r²SCAN predicts that amorphous La62Zr26Hf12 oxide (remark: a learned potential made the glass) has a static relative permittivity of 25.8.
r2SCAN+rVV10 predicts that amorphous tin silicon zinc indium oxide (Sn0.64Si0.22Zn0.08In0.06O1.89) (remark: a learned potential made the glass) has a mass per unit volume of 5.585 g cm⁻³, a tensile modulus of 107 GPa, a mean cation coordination number of 5.33, an average bond length d_avg of 1.996 Å and a formation energy of -1.97 eV/atom.
r2SCAN+rVV10 gives a-Se-Si (19 at.% Si, balance Se) (remark: a learned potential made the glass) a mass per unit volume of 3.740 g cm⁻³, a tensile modulus of 11.5 GPa, a mean coordination number (MCN) of 2.38, an average bond length d_avg of 2.318 Å and a formation energy of -0.192 eV/atom.
r²SCAN predicts that amorphous aluminum germanium zirconium lanthanum oxide (Al0.36Ge0.3Zr0.19La0.15O1.745) (remark: a learned potential made the glass) has a static relative permittivity of 13.8.
r2SCAN+rVV10 gives amorphous Al56La37Zr7 oxide (remark: a learned potential made the glass) a mass per unit volume of 4.715 g cm⁻³, a tensile modulus of 104 GPa, a mean cation coordination number of 5.48, an average bond length d_avg of 2.155 Å and a formation energy of -3.47 eV/atom.
HSE gives a-Se-As-Ge-Ga (24 at.% As, 11.5 at.% Ge and 10 at.% Ga, balance Se) (remark: a learned potential made the glass) a computed band gap excluding tail states of 2.19 eV.
r2SCAN with HSE06's shift gives a-S-Se-Ge (23 at.% Se and 16 at.% Ge, balance S) (remark: a learned potential made the glass; this method failed a lab check: Tauc gap, between like materials) a computed Tauc band gap of 2.10 eV.
r2SCAN+rVV10 predicts that a-IWO (In:W = 95:5) (remark: a learned potential made the glass) has a mass per unit volume of 6.982 g cm⁻³, a tensile modulus of 107 GPa, a mean cation coordination number of 5.64, an average bond length d_avg of 2.146 Å and a formation energy of -1.82 eV/atom.
r²SCAN gives amorphous Ta73Ga27 oxide (remark: a learned potential made the glass) a static relative permittivity of 14.6.
r2SCAN with HSE06's shift gives amorphous Al66B24Si10 oxide (remark: a learned potential made the glass) a computed Tauc band gap of 6.20 eV and a n at 633 nm of 1.627.
r2SCAN+rVV10 gives a-Se-Ge-Si (39 at.% Ge and 17 at.% Si, balance Se) (remark: a learned potential made the glass) a mass per unit volume of 4.269 g cm⁻³, a tensile modulus of 35.4 GPa, a mean coordination number (MCN) of 3.12, an average bond length d_avg of 2.421 Å and a formation energy of -0.127 eV/atom.
r2SCAN with HSE06's shift gives amorphous Ge49Si14Te37 (remark: a learned potential made the glass; this method failed a lab check: Tauc gap, between like materials) a computed Tauc band gap of 0.469 eV.
r²SCAN predicts that amorphous Fe-B-Hf alloy (12 at.% B and 12 at.% Hf, balance Fe) (remark: a learned potential made the glass) has a mass per unit volume of 8.860 g cm⁻³, a mean coordination number (MCN) of 12.3, an average bond length d_avg of 2.585 Å and a formation energy of 0.0222 eV/atom.
r²SCAN gives amorphous In40Sn34Si26 oxide (remark: a learned potential made the glass) a static relative permittivity of 12.7.
r²SCAN gives amorphous Al48Sc29Si23 oxide (remark: a learned potential made the glass) a formation energy of -3.232 eV/atom.
r2SCAN with HSE06's shift predicts that a-Si0.894C0.106:H (34 at.% H, 2.000 g/cm3) (remark: a learned potential made the glass; this method failed a lab check: refractive index) has a n at 633 nm of 3.558.
r²SCAN predicts that amorphous Fe-B-Hf alloy (25 at.% B and 7 at.% Hf, balance Fe) (remark: a learned potential made the glass) has a mass per unit volume of 8.193 g cm⁻³, a mean coordination number (MCN) of 12.0, an average bond length d_avg of 2.477 Å and a formation energy of -0.0535 eV/atom.
r2SCAN with HSE06's shift gives a-Si30Al12.2O16.8N41 (remark: a learned potential made the glass) a computed Tauc band gap of 4.73 eV and a n at 633 nm of 1.914.
r²SCAN gives amorphous W-Si-Mo alloy (33 at.% Si and 22 at.% Mo, balance W) (remark: a learned potential made the glass) a mass per unit volume of 12.50 g cm⁻³, a mean coordination number (MCN) of 12.3, an average bond length d_avg of 2.791 Å and a formation energy of 0.0644 eV/atom.
r2SCAN with HSE06's shift predicts that amorphous Ge30In20Te50 (remark: a learned potential made the glass) has a n at 1550 nm of 4.473.
r²SCAN predicts that a-Te-As (48 at.% As, balance Te) (remark: a learned potential made the glass) has a static relative permittivity of 29.5.
r2SCAN+rVV10 gives amorphous lanthanum titanium oxide (La0.61Ti0.39O1.695) (remark: a learned potential made the glass) a mass per unit volume of 5.553 g cm⁻³, a tensile modulus of 93.5 GPa, a mean cation coordination number of 6.48, an average bond length d_avg of 2.316 Å and a formation energy of -3.64 eV/atom.
r²SCAN gives amorphous lanthanum scandium titanium zirconium oxide (La0.35Sc0.26Ti0.23Zr0.16O1.695) (remark: a learned potential made the glass) a static relative permittivity of 21.8.
r2SCAN with HSE06's shift predicts that a-Ge-Se-Ga (32 at.% Se and 18 at.% Ga, balance Ge) (remark: a learned potential made the glass) has a n at 1550 nm of 4.005.